DFT results

[HISS] Si-I, Pt at a substitutional site (PtSi), M_tot = 0 μ_B at q = +2, M_tot = 1 μ_B at q = +1 (remark: from an extrapolated curve; such barriers missed their lab check, and real ones can be far lower): classical thermal barrier for electron capture from the 1D configuration-coordinate model, starting charge state +2 = 2.28 eV
[LAK on r2SCAN geometries] amorphous 1:1:2 indium-gallium-zinc oxide, Ga atom (neighbours O at 1.85, 1.85 and 1.86 Å; nearest metal Ga at 3.10 Å; 1.73 Å from the defect) with the most spin in its sphere at an O vacancy (charge +1; the missing O was bonded to 1 In, 1 Ga and 2 Zn; nearest metals Ga at 1.7 Å, Zn at 2.2 Å, In at 2.4 Å, Zn at 2.9 Å and Ga at 3.2 Å) (remark: not checked against measurements; a learned potential made the glass; the isotropic part lacks core polarization; this form is never the stable one in HSE06): a_iso for ⁶⁹Ga = 1609 MHz, smallest-magnitude ⁶⁹Ga A-tensor principal value = 1537 MHz, ⁶⁹Ga hyperfine principal value (intermediate in magnitude) = 1538 MHz, ⁶⁹Ga hyperfine coupling A_zz (largest-magnitude principal value) = 1751 MHz
[B2GP-PLYP-D3(BJ)//ωB97X-D3(BJ)] removal of one fluorine atom from an isolated XeF2 molecule to leave XeF (remark: not checked against measurements): bond dissociation energy (BDE) at 0 K = 2.34 eV
[r2SCAN] amorphous In-Zn oxide (In:Zn = 5:1), O atom (bonded to 3 In and 1 Zn; 2.26 Å from the defect) at interstitial H (charge -1; as a hydroxyl; nearest metals In at 2.4 Å, In at 2.7 Å, In at 2.7 Å, In at 2.7 Å and In at 2.8 Å) (remark: not checked against measurements; a learned potential made the glass; it may ionize in a larger cell; metals trap two of the electrons, and in HSE06 such forms are almost never as stable as charge +1; without the cell's charged background, about 0.2 eV higher per unit of positive charge; with the core hole its sign may differ): initial-state O 1s core-level binding energy shift relative to the O average in the defect-free film = -0.47 eV, initial-state oxygen 1s core-electron binding energy minus that of the same atom without the defect = 0.02 eV